rev-vdW-DF2 run on trigonal VW2S4Te2 (P3m1) finished: DOS within ~0.2 eV of E_F = 0.277 states/eV per atom, spin polarization near E_F = -27.92 %, maximum local spin moment = 0.636 μB
r2SCAN+SOC run on orthorhombic MgAg7 (Fmmm) finished: calculated bandgap = 0.00 eV
PBEsol+DMFT run on tetragonal Nb4Ba2LiNaO12 (I4/mmm), at 6 gigapascals finished: largest persistent d-electron local moment in the paramagnet = 0.092 μB, largest unscreened (instantaneous) d-shell local moment = 1.419 μB, quasiparticle mass enhancement 1/Z = 1.143
HSE06 run on cubic NiTa7 (Im-3m) finished: formation enthalpy = 0.06 eV per atom
PBEsol run on rhombohedral BiInZnTe (R3m) finished: cell volume per atom = 33.0 Å^3/atom
r2SCAN run on monoclinic Ge2MoTe4 (C2/m) finished: formation enthalpy = 0.07 eV per atom
PBEsol run on cubic Al7Ir (Fm-3m) finished: formation enthalpy = -0.21 eV per atom
PBEsol run on monoclinic AlZn2Au8 (C2/m) finished: bulk elastic modulus = 147 GPa